Simulation summary

Formula; Symmetry; System; Functional; Remark; Result
titanium orthosilicate (TiSiO4); Cmmm; -; r2SCAN+D3(BJ); without LO-TO splitting; highest Γ-point phonon frequency 884 cm^-1
HfW2MoN4; P-3m1; -1.5% biaxial strain parallel to (10-10); PBE; -; "density of states N(E) averaged over approximately EF ± 0.2 eV 0.357 states/eV per atom; strain energy 10.58 meV per atom; half-trace of the in-plane stress tensor (compression negative) -10.61 GPa"
In3Ga2Al3N8; P3m1; [11-20] axis strained uniaxially by +2.4%; PBE; -; "strain energy 4.687 meV per atom; applied uniaxial stress (σ > 0 for tension) 4.874 GPa"
AgAlSSe; Cc; -; PBEsol0; -; calculated smallest direct gap 3.228 eV